First-principles data

According to r²SCAN+rVV10, BiSb2Se3 (space group P-3m1, no. 164) has a shear modulus G of 21 GPa and an elastic modulus of 52 GPa.
According to r2SCAN meta-GGA, LiSc3Cu8 (space group R3m) has a shear modulus G of 44 GPa and an elastic modulus of 117 GPa.
According to r2SCAN meta-GGA, DyMg5Bi4 (space group P-3m1) has a shear modulus G of 17 GPa and an elastic modulus of 44 GPa.
At the r2SCAN meta-GGA level, epsilon-NiIn (space group P6/mmm) shows a shear modulus G of 59 GPa and an elastic modulus of 151 GPa.
According to r2SCAN meta-GGA, Mn2Fe3Ga3 (space group Pmmm) has a shear modulus G of 58 GPa and an elastic modulus of 148 GPa.
According to r2SCAN meta-GGA, CrTe4V2 (space group C2/m, no. 12) has a shear modulus G of 33 GPa and an elastic modulus of 83 GPa.
At the r2SCAN meta-GGA level, Fe4Si2Tb (space group Pnnm, no. 58) shows a shear modulus G of 76 GPa and an elastic modulus of 191 GPa.
According to r2SCAN meta-GGA, B2NiSc (space group Pnma, no. 62) has a shear modulus G of 148 GPa and an elastic modulus of 355 GPa.